First-principles data

copper (Fm-3m), B-P pair (interstitial B and P on Cu's site), 108-site supercell, pair distance 1.86 Å, no shared host neighbors, B coordinated to 5 Cu by r²SCAN => offset Δr(P) from the lattice site 0.60 Å